compound, symmetry, system, theory, result
Co2PtNi, I4/mmm, -, r²SCAN, lattice constant a 3.592 Å; lattice constant c 7.464 Å; density 12.82 g/cm³; mean distance to the nearest neighbour 2.540 Å; shortest distance between two atoms 2.540 Å
2H-WSe2, P63/mmc, "Rh substituting for W, 12.5% Rh", r2SCAN+D3(BJ), lattice constant a 3.301 Å; lattice constant c 13.04 Å; mean distance from the doped site to its 6 nearest neighbours 2.558 Å; change in volume per atom 0.505 %
TaRuB, Pmma, -, r²SCAN, lattice constant a 10.79 Å; lattice constant b 3.198 Å; lattice constant c 6.308 Å
NiAs-type SnCu, -, "As substituting for Cu (AsCu), 1 out of 16", r²SCAN, lattice constant a 4.193 Å; lattice constant c 5.010 Å; mean distance from the doped site to its 8 nearest neighbours 2.792 Å; change in volume per atom 2.587 %